First-principles data

[r²SCAN with HSE06 band edges] tetragonal Mg₂SnGeP₄ (space group #82), interstitial H atom, in the growth limit that most favours this defect: formation energy with Fermi level in mid gap = 1.52 eV